Computed values

Q: What does r²SCAN give for interstitial chlorine atom at a 90° Shockley partial dislocation in Ge (space group Fd-3m, no. 227) (Burgers vector 1/6⟨112⟩, line along ⟨110⟩, glide plane (111), core structure: glide set, with the double-period reconstruction, one defect per 16.1 Å of line)?
A: The nearest-neighbor distance of Cl at the dislocation core, charge state -1 is 2.78 Å, the q_Löwdin(Cl) at the dislocation core, defect charge q = -1 is -0.32 e, the lowest-energy site to core center distance (q = -1) is 1.9 Å and the ΔV/V (Voronoi) of its most favorable site in the clean core (q = -1) is 3.8 %.